Calculated properties

formula, system, theory, remark, core-level Si 2p3/2 binding-energy shift (relative to Si bonded to 4 O in gaseous Si(OEt)4) [eV], initial-state part of the Si 2p3/2 shift (relative to Si bonded to 4 O in gaseous Si(OEt)4) [eV], final-state (screening) part of the Si 2p3/2 shift (relative to Si bonded to 4 O in gaseous Si(OEt)4) [eV]
amorphous SiO2 with 4.1 OH groups/nm², "Si atom (in a molecule with no bond to the surface; bonded to 4 O) of intact adsorbed Si(OEt)4, coverage 0.69 × 10¹⁴ cm⁻²", r2SCAN ΔSCF on r2SCAN+rVV10 geometries, "not checked against measurements; one small patch, and a learned potential made the glass; the surface is metastable, as it has a lower form", 0.49, 1.12, -0.63